Simulation summary

compound & system & theory & remark & result \\
\hline
Si dangling bond back-bonded to three O atoms near the Si(001)/SiO$_2$ interface, model 3 & 3.6 Å into the amorphous SiO2 from interface 2, total charge 0, reaction: Si• + H2 → Si-H + H & DFT-HSE06 & one path at one site in one model; this method missed its lab check & E$_a$,fwd 0.46 eV; activation energy of the reverse reaction 0.16 eV; reaction energy, ΔE 0.30 eV \\
a Si dangling bond (backed by three O) near the interface of SiO2 on the polar faces of 4H-SiC & 4.6 Å into the amorphous SiO2 from interface 1, the Si face, (0001), of 4H-SiC against SiO2, total charge 0, reaction: Si-H + H′2 → Si-H′ + HH′ & r2SCAN+rVV10 & one path at one site in one model; the same calculation in HSE06 missed its lab check & E$_a$,fwd 2.81 eV; activation energy of the reverse reaction 2.77 eV; reaction energy, ΔE 0.04 eV \\
regular Si-O bond near the interface of HfO2/SiO2 on Si0.75Ge0.25(001) strained to Si & 0.5 Å into the amorphous SiO2 from interface 1, the upper (001) face of Si0.75Ge0.25 against SiO2, total charge 0, reaction: Si-O + NH3 → Si-NH2 + H-O & HISS & one path at one site in one model; may include a change elsewhere in the stack; not checked against measurements & E$_a$,fwd 3.14 eV \\
near-interfacial V_O in an amorphous SiO$_2$/InGaZnO$_4$ bilayer, both layers amorphous & 5.9 Å into the amorphous SiO2 from interface 2, total charge +1, reaction: Si-H-Si → Si-Si + H on a nearby anion & DFT-HSE06 & one path at one site in one model; not checked against measurements & E$_a$,fwd 2.22 eV; activation energy of the reverse reaction 1.92 eV; reaction energy, ΔE 0.30 eV \\
near-interfacial V_O in an amorphous HfO$_2$/SiO$_2$ bilayer, both layers amorphous & 0.3 Å into the amorphous HfO2 from interface 1, total charge 0, reaction: the O vacancy + H2 → 2 H on its cations & RPBE & one path at one site in one model; the H2 is bound to the site; the reactants have a lower arrangement; not checked against measurements & E$_a$,fwd 0.23 eV; reaction energy, ΔE -1.00 eV \\